We ran r2SCAN meta-GGA on BaIr2 (P6/mmm) and found that its spin polarisation of the current, negative for the minority spin is 0.00 %.

We ran r2SCAN meta-GGA on a (001)-oriented surface of CuAu-ordered InAgSe2 and found that its ionization potential is 5.3 eV.

When ZrNi4Au (F-43m) is calculated with r2SCAN meta-GGA (remark: the magnetic order is undecided), the largest atomic moment is 0.21 μB, the magnetisation is 0.09 T, the size of the spin polarisation at Fermi level is 23 % and the lead of parallel spins over the best other order is 0.0 meV per magnetic atom.

We ran r²SCAN+rVV10 on SbAsTe3 (C2/m) and found that its net magnetic moment is 0.0 μB per atom.

When BeRu2Dy2 (Immm) is calculated with r2SCAN meta-GGA, the formation energy is -0.4 eV per atom.

When a (01-12)-oriented surface of Ca7PbZr8B16O48 (R-3) is calculated with r2SCAN meta-GGA, the surface energy is 0.8 J/m².

When a (301)-oriented surface of Sr8Li (I4/mmm) is calculated with r2SCAN meta-GGA, the work function is 2.6 eV.

We ran learned potential, on a structure that it relaxed and DFT didn't on a (001)-oriented surface of Zr2YN3 (I4/mmm) and found that its adsorption energy of CO by a learned potential, on a structure that it relaxed and DFT didn't is -0.92 eV.

We ran r²SCAN+rVV10 on Ag8Cd4Sn3ReSe12S4 (Cm) and found that its shear modulus is 12 GPa and its Young's modulus is 33 GPa.

When RhSc3Si3 (Pnma) is calculated with r2SCAN meta-GGA, the formation energy is -1.0 eV per atom.

We ran RPBE on a (010)-oriented surface of Tb3PSe2 (Immm) and found that its adsorption energy of whole N2 in RPBE is -0.21 eV.

We ran GW (G0W0@r²SCAN) on TiLaNaO4 (P4/nmm) (start: r²SCAN) and found that its computed band gap is 4.8 eV.

When RhIn7Ag8Te8Se8 (C2) is calculated with r²SCAN+rVV10, the density is 6.06 g/cm³, the energy above competing phases is 79 meV/atom and the cohesive energy is 3.19 eV/atom.

When Y4AsTe3 (Cmmm) is calculated with r2SCAN meta-GGA, the net magnetic moment is 0.0 μB per atom.

When a (111)-oriented surface of Al2MgGeN4 (I-42m) is calculated with r2SCAN meta-GGA (remark: may be polar), the surface energy is 2.6 J/m².

We ran r2SCAN meta-GGA on a (210)-oriented surface of Cd3MgS4 (P-43m) and found that its surface energy is 0.6 J/m².